the reaction Ti(CH3)Cl3* + SiCl3* → Ti(CH3)Cl2* + SiCl4* on Si-terminated C49-TiSi2(021) (axes a < c < b) by harmonic transition-state theory on optB88-vdW//rev-vdW-DF2 (remark: the same calculation in rev-vdW-DF2 missed its lab check on barriers; an adsorbed state has a lower form, perhaps behind a barrier; the path may rise further; only an estimate, as no saddle converged; further bonds break past the saddle) → log10 of the forward rate constant in s⁻¹ (200 °C, per site at unit coverages) 9.9, log10 of the forward rate constant in s⁻¹ (300 °C, per site at unit coverages) 10.2, log10 of the forward rate constant in s⁻¹ (400 °C, per site at unit coverages) 10.5
I transfer from adsorbed SiF2I2 to the Mo/Si-terminated tetragonal MoSi2(110) surface to give SiF2I* and I* by harmonic transition-state theory on rev-vdW-DF2 (remark: this method missed its lab check on barriers) → log10 of the forward rate constant in s⁻¹ (200 °C) 11.8, log10 of the forward rate constant in s⁻¹ (300 °C) 11.9, log10 of the forward rate constant in s⁻¹ (400 °C) 12.0, log10 of the backward rate constant in s⁻¹ (300 °C, per site at unit coverages) 3.0, log10 of the reaction probability per collision from the gas (300 °C) 0.0
reaction AlH(CH3)2* → Al(CH3)2* + H* on Al-terminated γ-TiAl(110) precovered with 7.3 Br per nm², 1.37 nm² cell by harmonic transition-state theory on RPBE//rev-vdW-DF2 (remark: the surface itself rearranges; the layer has a lower arrangement that the search missed; the barrier may be too high, as the path starts above the reactants' lowest state; the saddle has no imaginary mode on a rigid slab; may include a further rebuilding of the surface) → log10 of the forward rate constant in s⁻¹ (200 °C) 0.0, log10 of the forward rate constant in s⁻¹ (300 °C) 2.2, log10 of the forward rate constant in s⁻¹ (400 °C) 3.7
conversion of adsorbed C2H2 and adsorbed oxygen into adsorbed CHC and adsorbed OH on Ir(100) by harmonic transition-state theory on RPBE//rev-vdW-DF2 → log10 of the forward rate constant in s⁻¹ (200 °C, per site at unit coverages) -0.7, log10 of the forward rate constant in s⁻¹ (300 °C, per site at unit coverages) 1.7, log10 of the forward rate constant in s⁻¹ (400 °C, per site at unit coverages) 3.4, log10 of the backward rate constant in s⁻¹ (300 °C, per site at unit coverages) 3.1
the reaction WF6* + H* → WF5* + HF* on W(110) by harmonic transition-state theory on RPBE//rev-vdW-DF2 (remark: an adsorbed state has a lower form, perhaps behind a barrier; only an estimate, as no saddle converged; further bonds break past the saddle) → log10 of the forward rate constant in s⁻¹ (200 °C, per site at unit coverages) 5.7, log10 of the forward rate constant in s⁻¹ (300 °C, per site at unit coverages) 6.9, log10 of the forward rate constant in s⁻¹ (400 °C, per site at unit coverages) 7.8
reaction Hf(HCl)Cp2NCl* → HfCp2NCl* + HCl* on Hf/N-terminated HfN(100) by harmonic transition-state theory on optB88-vdW//rev-vdW-DF2 (remark: the same calculation in rev-vdW-DF2 missed its lab check on barriers; a reactant or product has no intact minimum) → log10 of the forward rate constant in s⁻¹ (200 °C) 12.4, log10 of the forward rate constant in s⁻¹ (300 °C) 12.5, log10 of the forward rate constant in s⁻¹ (400 °C) 12.5
reaction Co(tmeda)Cl2* → Co(tmeda)Cl* + Cl* on Co/Si-terminated CoSi(100) precovered with 2.6 N(CH3)2 per nm², 1.56 nm² cell, tmeda: tetramethylethylenediamine by harmonic transition-state theory on RPBE//rev-vdW-DF2 (remark: an adsorbed state may be short-lived; no saddle was found on the path; may be too fast, as any rise to the separated fragments isn't counted; the reactant is unbound in this method, so this means little) → log10 of the forward rate constant in s⁻¹ (200 °C) 13.0, log10 of the forward rate constant in s⁻¹ (300 °C) 13.1, log10 of the forward rate constant in s⁻¹ (400 °C) 13.1
the reaction RhCl(PF3)2* + B* → Rh(PF3)2* + BCl* on Rh(100) by harmonic transition-state theory on optB88-vdW//rev-vdW-DF2 (remark: the same calculation in rev-vdW-DF2 missed its lab check on barriers; a bond is so stretched that an adsorbate may be little more than its pieces; the barrier may be far too high, as the path may not begin at the reactant's lowest pose) → log10 of the forward rate constant in s⁻¹ (200 °C, per site at unit coverages) 2.9, log10 of the forward rate constant in s⁻¹ (300 °C, per site at unit coverages) 4.6, log10 of the forward rate constant in s⁻¹ (400 °C, per site at unit coverages) 5.8
Co(TMEDA)Cl2* conversion to Co(TMEDA)Cl* by reaction with AlCl3* (by-product AlCl4*) on the Al/Co-terminated CoAl(110) slab, tmeda: tetramethylethylenediamine by harmonic transition-state theory on rev-vdW-DF2 (remark: this method missed its lab check on barriers; the program warned about an electronic state; a lower minimum lies just before the saddle; only an estimate, as no saddle converged; further bonds break past the saddle) → log10 of the forward rate constant in s⁻¹ (200 °C, per site at unit coverages) 6.9, log10 of the forward rate constant in s⁻¹ (300 °C, per site at unit coverages) 7.6, log10 of the forward rate constant in s⁻¹ (400 °C, per site at unit coverages) 8.0
the reaction Ti(CH3)Cl3* → Ti(CH2)Cl3* + H* on Al-terminated Al3Ti(110) precovered with 5.7 C2H5 per nm², 1.4 nm² cell by harmonic transition-state theory on r2SCAN+rVV10//rev-vdW-DF2 (remark: the same calculation in rev-vdW-DF2 missed its lab check on clean surfaces' barriers; an adsorbed state may be short-lived; the layer rearranges into a higher form than its reference, and a lower one may exist; a lower path may have been missed; may be too fast, as any rise to the separated fragments isn't counted) → log10 of the forward rate constant in s⁻¹ (200 °C) -6.9, log10 of the forward rate constant in s⁻¹ (300 °C) -3.6, log10 of the forward rate constant in s⁻¹ (400 °C) -1.3
the reaction Al(N(CH3)2)2(EtCp)* → Al(N(CH3)2)2* + (EtCp)* on Al/Ir-terminated IrAl(110) by harmonic transition-state theory on r2SCAN+rVV10//rev-vdW-DF2 (remark: the same calculation in rev-vdW-DF2 missed its lab check on barriers; an adsorbate's ring lies on the surface, and has nearly left its metal) → log10 of the forward rate constant in s⁻¹ (200 °C) 5.5, log10 of the forward rate constant in s⁻¹ (300 °C) 7.0, log10 of the forward rate constant in s⁻¹ (400 °C) 8.0
the reaction Ru(EtCp)2* → Ru(cyclo[C(CH2CH3)CCHCHCH])(EtCp)* + H* on Ru(10-15) precovered with 5.9 CO per nm², 1.69 nm² cell by harmonic transition-state theory on RPBE//rev-vdW-DF2 (remark: an adsorbate's ring lies on the surface, and has nearly left its metal; the barrier may be too low, as DFT didn't follow the whole path; may be too fast, as any rise to the separated fragments isn't counted; the reactant is unbound in this method, so this means little) → log10 of the forward rate constant in s⁻¹ (200 °C) 11.5, log10 of the forward rate constant in s⁻¹ (300 °C) 11.8, log10 of the forward rate constant in s⁻¹ (400 °C) 12.0
H2* → 2 H* on Al-terminated RuAl(100) at 5.6 Cl nm⁻² precoverage, 1.07 nm² cell by harmonic transition-state theory on RPBE//rev-vdW-DF2 (remark: the search may have missed a lower arrangement of the layer) → log10 of the forward rate constant in s⁻¹ (200 °C) 1.7, log10 of the forward rate constant in s⁻¹ (300 °C) 3.5, log10 of the forward rate constant in s⁻¹ (400 °C) 4.8, log10 of the backward rate constant in s⁻¹ (300 °C, per site at unit coverages) 0.2, log10 of the reaction probability per collision from the gas (300 °C, if the layer doesn't block it) -11.5
the reaction AlH(N(CH3)3)* → Al(N(CH3)3)* + H* on Al-terminated NiAl(100) by harmonic transition-state theory on r2SCAN+rVV10//rev-vdW-DF2 (remark: the same calculation in rev-vdW-DF2 missed its lab check on barriers) → log10 of the forward rate constant in s⁻¹ (200 °C) 9.3, log10 of the forward rate constant in s⁻¹ (300 °C) 10.0, log10 of the forward rate constant in s⁻¹ (400 °C) 10.5, log10 of the backward rate constant in s⁻¹ (300 °C, per site at unit coverages) 6.7
the reaction RhCl3* + Si* → RhCl2* + SiCl* on Si-terminated MnP-type RhSi(011) (axes b < a < c) precovered with 12.6 Si per nm², 1.58 nm² cell by harmonic transition-state theory on optB88-vdW//rev-vdW-DF2 (remark: the same calculation in rev-vdW-DF2 missed its lab check on clean surfaces' barriers; the surface itself rearranges; the layer rearranges into a higher form than its reference, and a lower one may exist; it may split as it lands; the barrier may be too high, as the path starts above the reactants' lowest state; the search may have missed a lower arrangement of the layer; may be too fast, as any rise to the separated fragments isn't counted; further bonds break past the saddle) → log10 of the forward rate constant in s⁻¹ (200 °C, per site at unit coverages) -10.3, log10 of the forward rate constant in s⁻¹ (300 °C, per site at unit coverages) -6.2, log10 of the forward rate constant in s⁻¹ (400 °C, per site at unit coverages) -3.4
the reaction Si3H8* → SiH3SiH2* + SiH3* on Si-terminated NiSi2(111) precovered with 1.7 PF3 per nm², 1.15 nm² cell by harmonic transition-state theory on RPBE//rev-vdW-DF2 (remark: only an estimate, as no saddle converged; the reactant is unbound in this method, so this means little) → log10 of the forward rate constant in s⁻¹ (200 °C) 1.0, log10 of the forward rate constant in s⁻¹ (300 °C) 2.9, log10 of the forward rate constant in s⁻¹ (400 °C) 4.2
SiF4(ads) → SiF3(ads) + F(ads) over F-precovered (12.3 per nm²) Ru/Si-terminated RuSi(110) of the CsCl type, 0.97 nm² cell by harmonic transition-state theory on optB88-vdW//rev-vdW-DF2 (remark: the same calculation in rev-vdW-DF2 missed its lab check on clean surfaces' barriers; the surface itself rearranges; the layer rearranges into a lower form than its reference; an adsorbed state may be short-lived; the layer has a lower arrangement that the search missed; counts from the reactant's rearranged layer; may include a further rebuilding of the surface) → log10 of the forward rate constant in s⁻¹ (200 °C) -12.1, log10 of the forward rate constant in s⁻¹ (300 °C) -7.9, log10 of the forward rate constant in s⁻¹ (400 °C) -5.0
elementary step H2O* → OH* + H* on CH2CHCH2-covered Mo(321) with 2.7 preadsorbed CH2CHCH2 per nm², 1.11 nm² cell by harmonic transition-state theory on optB88-vdW//rev-vdW-DF2 (remark: the same calculation in rev-vdW-DF2 missed its lab check on clean surfaces' barriers; the layer rearranges into a higher form than its reference, and a lower one may exist) → log10 of the forward rate constant in s⁻¹ (200 °C) 11.3, log10 of the forward rate constant in s⁻¹ (300 °C) 11.5, log10 of the forward rate constant in s⁻¹ (400 °C) 11.6
H atom transfer from adsorbed CH3CH2CH3 to the Al-terminated Ni2Al3(10-11) surface, leaving CH3CHCH3* by harmonic transition-state theory on optB88-vdW//rev-vdW-DF2 (remark: the same calculation in rev-vdW-DF2 missed its lab check on barriers) → log10 of the forward rate constant in s⁻¹ (200 °C) 1.9, log10 of the forward rate constant in s⁻¹ (300 °C) 3.6, log10 of the forward rate constant in s⁻¹ (400 °C) 4.8, log10 of the backward rate constant in s⁻¹ (300 °C, per site at unit coverages) -0.3, log10 of the reaction probability per collision from the gas (300 °C) -8.2
the reaction SiH2I* → SiHI* + H* on Sc/Si-terminated ScSi(010) (axes c < a < b) by harmonic transition-state theory on rev-vdW-DF2 (remark: this method missed its lab check on barriers; a bond is so stretched that an adsorbate may be little more than its pieces; the barrier may be far too high, as the path may not begin at the reactant's lowest pose; only an estimate, as no saddle converged; a reactant or product has no intact minimum) → log10 of the forward rate constant in s⁻¹ (200 °C) 10.5, log10 of the forward rate constant in s⁻¹ (300 °C) 10.9, log10 of the forward rate constant in s⁻¹ (400 °C) 11.3
CH3C(CH2)CH3(a) → CH3C(CH)CH3(a) + H(a) on the Ni(111) facet by harmonic transition-state theory on r2SCAN+rVV10//rev-vdW-DF2 (remark: the same calculation in rev-vdW-DF2 missed its lab check on barriers) → log10 of the forward rate constant in s⁻¹ (200 °C) 8.0, log10 of the forward rate constant in s⁻¹ (300 °C) 8.9, log10 of the forward rate constant in s⁻¹ (400 °C) 9.6, log10 of the backward rate constant in s⁻¹ (300 °C, per site at unit coverages) 8.1, log10 of the reaction probability per collision from the gas (300 °C) 0.0
step Ta(N(CH3)2)5(NH3)* -> Ta(N(CH3)2)4(NH3)* + N(CH3)2* on the N-terminated ε-TaN(10-11) slab by harmonic transition-state theory on RPBE//rev-vdW-DF2 → log10 of the forward rate constant in s⁻¹ (200 °C) 13.0, log10 of the forward rate constant in s⁻¹ (300 °C) 13.1, log10 of the forward rate constant in s⁻¹ (400 °C) 13.1, log10 of the backward rate constant in s⁻¹ (300 °C, per site at unit coverages) -2.5
reaction Ni(EtCp)2* → Ni(cyclo[C(CHCH3)CHCHCHCH])(EtCp)* + H* on Ni/Si-terminated NiSi(111) precovered with 3.9 I per nm², 1.54 nm² cell by harmonic transition-state theory on r2SCAN+rVV10//rev-vdW-DF2 (remark: the same calculation in rev-vdW-DF2 missed its lab check on clean surfaces' barriers; the layer rearranges into a higher form than its reference, and a lower one may exist; may be too fast, as any rise to the separated fragments isn't counted) → log10 of the forward rate constant in s⁻¹ (200 °C) 3.7, log10 of the forward rate constant in s⁻¹ (300 °C) 5.3, log10 of the forward rate constant in s⁻¹ (400 °C) 6.5
dissociation of adsorbed MoO2Cl2 into adsorbed MoO2Cl and Cl on the O-covered, Si-terminated Mo3Si(110) surface (11.8 O nm⁻²), 1.35 nm² cell by harmonic transition-state theory on r2SCAN+rVV10//rev-vdW-DF2 (remark: the same calculation in rev-vdW-DF2 missed its lab check on clean surfaces' barriers; the surface itself rearranges; the layer rearranges into a higher form than its reference, and a lower one may exist; it may split as it lands; the layer has a lower arrangement that the search missed) → log10 of the forward rate constant in s⁻¹ (200 °C) 8.1, log10 of the forward rate constant in s⁻¹ (300 °C) 8.8, log10 of the forward rate constant in s⁻¹ (400 °C) 9.3